Simulation summary

C4H16Cl4FeN2 [P21/c] (at 0.5 GPa) was studied in DFT-LDA, where its magnetization M equals 0.15 μB per atom.
W2VSe4Te2 [P3m1] was studied in DFT-LDA, where its magnetization M equals 0.09 μB per atom.